At the r2SCAN+U level, NaFe2Mo3O12 [P-1] shows a highest spin moment in any atom-centred sphere of 4.00 Bohr magnetons.

According to r2SCAN, MnCu6Zn2 [C2/m] has a highest spin moment in any atom-centred sphere of 3.82 Bohr magnetons.

At the r2SCAN level, Sc3MnPt4 [P4/mmm] shows a highest spin moment in any atom-centred sphere of 4.19 Bohr magnetons.

At the r2SCAN level, BaNiN [Pnma] shows a highest spin moment in any atom-centred sphere of 0.49 Bohr magnetons and a ΔE (lowest non-altermagnetic order minus lowest altermagnetic order) of -24 meV per magnetic atom.